Simulation summary

| Formula | System | Functional | Remark | Result |
|---|---|---|---|---|
| W(110) surface with a 1/2 ML (2×1) oxygen overlayer in threefold sites | N atom (in C6H18N3Ti; bonded to 2 C and Ti; one of 2 alike) of the adsorbed product of the step Ti(NMe2)4 → Ti(NMe2)3* + NMe2*, adsorbed at an areal density of 0.88/nm² | r2SCAN+rVV10 | the product may have lower forms | bond length N-C 1.45 Å; bond length N-Ti 1.92 Å; height above the adsorbate-free surface's top heavy atom 2.8 Å |
| hydroxyl-covered hexagonal La₂O₃(0001) bearing 10.0 OH groups per square nanometer | N atom (in C7H12HfNO; bonded to 2 C and Hf, and to La of the surface) of the adsorbed product of the step O-Hf(C5H5)(NMe2)2* + H2O → O-Hf(C5H5)(NMe2)(OH)* + HNMe2 (earlier: HfCp(NMe2)3 binds at O-H and loses NMe2 as HNMe2), adsorbed at an areal density of 0.83/nm² | r2SCAN+rVV10 | one of several forms of this termination; the surface is metastable, as it has a lower form; the product may have lower forms | bond length N-C 1.45 Å; bond length N-Hf 2.22 Å; bond length N-La (to the surface) 2.81 Å; height above the adsorbate-free surface's top heavy atom 1.2 Å |
| hydroxylated β-Ga₂O₃(010) at a terminal OH coverage of 5.8 nm⁻² and a bridging OH coverage of 5.8 nm⁻² | N atom (in C6H18N3Ti; bonded to 2 C and Ti; one of 2 alike) of the adsorbed product of the step O-H* + Ti(NMe2)4 → O-Ti(NMe2)3* + HNMe2, adsorbed at an areal density of 0.73/nm² | r2SCAN+rVV10 | the product may have lower forms | bond length N-C 1.45 Å; bond length N-Ti 1.94 Å; height above the adsorbate-free surface's top heavy atom 1.9 Å |